DFT results

Formula	System	Method	Remark	Diffusion barrier [eV]	Migration volume ΔVm = ∂Em/∂P [Å^3]
ferroelectric orthorhombic HfO2	Cu interstitial migration, path: the lowest for long-range travel along one line, charge +2	PBEsol	not checked against measurements	1.74	1.8